Computed values

We ran r2SCAN+rVV10 on BaMo₃Te₃ (space group P6₃/m) and found that its shear modulus is 32.9 GPa, its Young's modulus is 82.7 GPa, its Poisson ratio is 0.26, its density is 7.39 g/cm³, its hydrostatic bulk modulus is 52.5 GPa and its universal anisotropy index is 1.2.